Computed values

crystal, symmetry, method, result
chalcopyrite AlCuTe₂, -, r2SCAN+rVV10, V/N 27.0 Å³ per atom
Cd2Mn3O8, C2/m, r2SCAN+U, E_form -1.76 eV/atom